Computed values

* α-cristobalite SiO$_2$ cut along the (101) plane and hydroxylated to 4.9 Q³ Si–OH groups per nm², etch step (*O)3ZrF + H2O(g) → (*O)2ZrF(OH)···*OH (H2O adding across the Zr-O back bond; Zr in place of the reacting Si atom), 1.63 nm² supercell: rev-vdW-DF2//r²SCAN+rVV10 (remark: r2SCAN+rVV10 missed its lab check on barriers) activation energy from the adsorbed state 0.79 eV, barrier height relative to the separated reactants -0.18 eV, activation energy of the reverse reaction 0.09 eV